DFT results

HSE gives the Hf_La–Sr_La pair in hexagonal La2O3 (charge +1, spin 1/2, about C1 symmetry, nucleus: La with 7 O at 2.33 to 2.75 Å, 2.66 Å from the atom with the most spin) (remark: a lower, rearranged state exists; the isotropic part lacks core polarization) a lanthanum-139 principal hyperfine constant closest to zero of -10.3 MHz, an intermediate-magnitude principal value of the ¹³⁹La hyperfine tensor of -10.4 MHz and a ¹³⁹La A-tensor principal component (largest in magnitude) of 42.2 MHz.